The reaction Si-H* + BCl3 → Si-Cl* + BHCl2 (ligand's swap with surface hydrogen) on Si(100)-(2×1), with one H on each dimer atom (1.18 nm² cell) was studied in HSE06-D3(BJ)//r2SCAN+rVV10 (remark: its k-points omit Γ, so the gap may be too wide), where its E_LUMO − E_vac of the slab after reaction, with any gaseous byproduct removed equals -3.61 eV. The reaction O-H* + B(OiPr)3 → O-B(OiPr)2* + iPrOH (first ligand exchange) on α-cristobalite SiO2(101) with 4.9 single silanols per nm² (1.63 nm² cell) was studied in HSE06-D3(BJ)//r2SCAN+rVV10, where its E_LUMO − E_vac of the slab after reaction, with any gaseous byproduct removed equals -1.05 eV. Within HSE06-D3(BJ)//r2SCAN+rVV10, the reaction N-SiHCl2* + NH2 → N-SiCl2* + NH3 (hydrogen abstraction by a radical; following N-H* + SiHCl3 → N-SiHCl2* + HCl; the grafted Si is bonded to one NH of the surface) on β-Si3N4(0001) with 6.0 NH2 and 6.0 NH per nm² (1.50 nm² cell) is found to have an E_LUMO − E_vac of the slab after reaction, with any gaseous byproduct removed of -2.96 eV. Within HSE06-D3(BJ)//r2SCAN+rVV10, the reaction O-H* + ZnEt2 → O-ZnEt* + C2H6 (first ligand exchange) on (10-10) surface of AlN with one OH group on each outermost aluminum atom and one hydrogen atom on each outermost nitrogen atom (lateral cell size 0.93 nm²) is found to have an E_LUMO − E_vac of the slab after reaction, with any gaseous byproduct removed of -1.78 eV.